First-principles data

ZrO2:(Sc,V) in the polar Pca2₁ phase, on 9.38% and 9.38% of cation sites respectively, stress-free, one quasi-random Zr26Sc3V3O64 cell
functional: DFT-LDA
remark: linear only in small fields
average low-frequency dielectric constant at constant strain: 32.8
static k value along the long a-axis at fixed strain: 27.4
ε22^S (static): 32.4
clamped static relative permittivity along the polar axis c: 38.5

titanium-doped ZrO2, monoclinic P21/c polymorph, 6.25% cation-site doping, clamped to the polar phase's (111) plane at -1% biaxial strain, in its own lowest orientation, one quasi-random Zr30Ti2O64 cell
functional: r2SCAN+rVV10
remark: not checked against measurements; the monoclinic phase is strongly distorted
average low-frequency dielectric constant at constant strain: 24.8
εr,⊥ (static, clamped), long axis ~55° and twofold axis ~55° to the film's normal, normal within its acute angle: 22.3
orientationally averaged ε∞: 4.95
lowest eigenvalue of the clamped static dielectric tensor: 17.3
intermediate principal value of the clamped static dielectric tensor: 24.5
largest principal low-frequency dielectric constant, clamped (fixed strain): 32.6

polar orthorhombic HfO2 (space group 29) with cation-site Er at 6.25% and compensating O vacancies on 1.56% of the O sublattice, stress-free, one quasi-random Hf30Er2O63 cell
functional: DFT (PBEsol)
average low-frequency dielectric constant at constant strain: 22.2
static k value along the long a-axis at fixed strain: 19.8
ε22^S (static): 24.0
clamped static relative permittivity along the polar axis c: 22.9

gallium-doped Hf0.5Zr0.5O2, monoclinic P21/c polymorph, 12.5% cation-site substitution, 3.12% of O sites vacant as compensation, clamped to the polar phase's (111) plane at 0% biaxial strain, in its own lowest orientation, one quasi-random Hf14Zr14Ga4O62 cell
functional: DFT (PBEsol)
remark: not checked against measurements; the monoclinic phase is strongly distorted
average low-frequency dielectric constant at constant strain: 24.2
εr,⊥ (static, clamped), long axis ~55° and twofold axis ~55° to the film's normal, normal within its acute angle: 21.8
orientationally averaged ε∞: 5.00
lowest eigenvalue of the clamped static dielectric tensor: 17.6
intermediate principal value of the clamped static dielectric tensor: 22.9
largest principal low-frequency dielectric constant, clamped (fixed strain): 32.2

polar orthorhombic Hf0.5Zr0.5O2 (space group 29) with cation-site Y at 6.25% and compensating O vacancies on 1.56% of the O sublattice, (111) film at +1% biaxial strain, one quasi-random Hf15Zr15Y2O63 cell
functional: DFT-LDA
remark: not checked against measurements
average low-frequency dielectric constant at constant strain: 24.0
clamped out-of-plane dielectric constant of the film (static): 23.3
orientationally averaged ε∞: 5.24
static k value along the long a-axis at fixed strain: 20.6
ε22^S (static): 25.6
clamped static relative permittivity along the polar axis c: 25.8

polar orthorhombic ZrO2 (space group 29) with cation-site Er at 18.8% and compensating O vacancies on 4.69% of the O sublattice, stress-free, one quasi-random Zr26Er6O61 cell
functional: DFT (PBEsol)
remark: the polar phase is strongly distorted; a more distorted form of the stress-free polar phase is lower; linear only in small fields
average low-frequency dielectric constant at constant strain: 30.6
static k value along the long a-axis at fixed strain: 23.7
ε22^S (static): 28.3
clamped static relative permittivity along the polar axis c: 39.6

polar orthorhombic ZrO2 (space group 29) with cation-site Sb at 18.8% and compensating O vacancies on 4.69% of the O sublattice, stress-free, one quasi-random Zr26Sb6O61 cell
functional: HSE06 hybrid DFT
average low-frequency dielectric constant at constant strain: 27.4
static k value along the long a-axis at fixed strain: 24.1
ε22^S (static): 28.7
clamped static relative permittivity along the polar axis c: 29.6

ZrO2 in the tetragonal P42/nmc structure with Ga replacing 12.5% of the cations, charge-balanced by vacancies on 3.12% of the O sites, clamped to the polar phase's (111) plane at -2% biaxial strain, in its own lowest orientation, one quasi-random Zr28Ga4O62 cell
functional: r2SCAN meta-GGA
remark: the same calculation in r2SCAN+rVV10 missed its lab check; the tetragonal cell is distorted, and is tetragonal only on average
average low-frequency dielectric constant at constant strain: 27.4
zero-frequency out-of-plane permittivity, strain-clamped, with the fourfold axis roughly 55° from the film normal: 26.2
lowest eigenvalue of the clamped static dielectric tensor: 23.4
intermediate principal value of the clamped static dielectric tensor: 27.3
largest principal low-frequency dielectric constant, clamped (fixed strain): 31.4

BaTiO3 (perovskite, 8 f.u. cell, 3 Ca in place of Ba), one quasi-random cell, stress-free, space group Pmm2, pseudocubic axes a ≤ b ≤ c, single domain at 0 K and fixed strain
functional: DFT (PBEsol)
remark: the same calculation in r2SCAN+rVV10 missed its lab check; the perovskite cell's tilts and polarity may come from its cation order; the cell is polar, so this may be a frozen ferroelectric's response
isotropic average of the static dielectric tensor: 116
a-axis static dielectric constant: 166
b-axis static k value: 156
static εr along c: 25.1

Hf0.5Zr0.5O2 in the tetragonal P42/nmc phase with 12.5% scandium and 12.5% tantalum substitution on the cation sublattice, stress-free, one quasi-random Hf12Zr12Sc4Ta4O64 cell
functional: r2SCAN meta-GGA
remark: the same calculation in r2SCAN+rVV10 missed its lab check; the tetragonal cell is distorted, and is tetragonal only on average
average low-frequency dielectric constant at constant strain: 51.4
lowest eigenvalue of the clamped static dielectric tensor: 19.4
intermediate principal value of the clamped static dielectric tensor: 41.0
largest principal low-frequency dielectric constant, clamped (fixed strain): 93.8

ZrO2 in the tetragonal P42/nmc structure with Ba replacing 3.12% of the cations, charge-balanced by vacancies on 1.56% of the O sites, clamped to the polar phase's (111) plane at 0% biaxial strain, in its own lowest orientation, one quasi-random Zr31BaO63 cell
functional: DFT (PBEsol)
remark: the same calculation in r2SCAN+rVV10 missed its lab check; linear only in small fields
average low-frequency dielectric constant at constant strain: 64.1
zero-frequency out-of-plane permittivity, strain-clamped, with the fourfold axis roughly 55° from the film normal: 53.1
lowest eigenvalue of the clamped static dielectric tensor: 23.3
intermediate principal value of the clamped static dielectric tensor: 68.5
largest principal low-frequency dielectric constant, clamped (fixed strain): 100.4

Hf0.5Zr0.5O2 in the tetragonal P42/nmc structure with Be replacing 6.25% of the cations, charge-balanced by vacancies on 3.12% of the O sites, stress-free, one quasi-random Hf15Zr15Be2O62 cell
functional: HSE06 hybrid DFT
remark: the same calculation in r2SCAN+rVV10 missed its lab check; the tetragonal cell is distorted, and is tetragonal only on average; functionals disagree widely
average low-frequency dielectric constant at constant strain: 23.5
lowest eigenvalue of the clamped static dielectric tensor: 17.8
intermediate principal value of the clamped static dielectric tensor: 24.5
largest principal low-frequency dielectric constant, clamped (fixed strain): 28.2

Ce:HfO2, tetragonal P42/nmc, 6.25% cation-site substitution, dopants ordered into adjacent cation planes in turn perpendicular to the polar-phase b axis, stress-free, Hf30Ce2O64 cell
functional: DFT (PBEsol)
remark: the same calculation in r2SCAN+rVV10 missed its lab check; functionals disagree widely
average low-frequency dielectric constant at constant strain: 79.0
lowest eigenvalue of the clamped static dielectric tensor: 19.7
intermediate principal value of the clamped static dielectric tensor: 104.5
largest principal low-frequency dielectric constant, clamped (fixed strain): 112.9

m-HfO2 (P21/c), clamped to the polar phase's (011) plane at 0% biaxial strain, in its own lowest orientation
functional: r2SCAN+rVV10
remark: not checked against measurements
average low-frequency dielectric constant at constant strain: 22.7
static permittivity normal to the film (at fixed strain, with its long axis at about 45° to the film's normal, its twofold axis in the film's plane and the normal within its acute angle): 18.3
orientationally averaged ε∞: 4.58
lowest eigenvalue of the clamped static dielectric tensor: 15.6
intermediate principal value of the clamped static dielectric tensor: 23.9
largest principal low-frequency dielectric constant, clamped (fixed strain): 28.5

rutile TiO2 with 1 Be for Ti and 1 W for Ti in 8 formula units, lowest arrangement found, stress-free, space group P1, the ideal rutile cell's axes a ≤ b, single domain at 0 K and fixed strain
functional: r2SCAN+rVV10 with PBEsol's Born charges and ε∞
remark: this method missed its lab check; the rutile cell is partly reconstructed; the cell is polar, so this may be a frozen ferroelectric's response; undoped rutile TiO2 comes out much too soft
isotropic average of the static dielectric tensor: 55.0
a-axis static dielectric constant: 57.8
b-axis static k value: 63.4
static εr along c: 43.6

monoclinic ZrO2 of space group P21/c doped with Y at a 3.12% cation-site fraction and F at a 1.56% anion-site fraction, stress-free, one quasi-random Zr31YO63F cell
functional: r2SCAN+rVV10
average low-frequency dielectric constant at constant strain: 19.5
lowest eigenvalue of the clamped static dielectric tensor: 16.0
intermediate principal value of the clamped static dielectric tensor: 20.6
largest principal low-frequency dielectric constant, clamped (fixed strain): 22.0